## Al6CoCu2Ir (P3m1, no. 156), substitutional manganese impurity at the iridium site, 1 in 4
vdW-DF results
remark: doubtful: it includes the strain energy of another functional's geometry
energy of substitution: 2.47 eV

## CaLaCuSe2Te (Cmcm), Mg substituting for Cu, 1 in 6
PET-OMAD-S (machine-learned potential) results
energy of substitution: -0.57 eV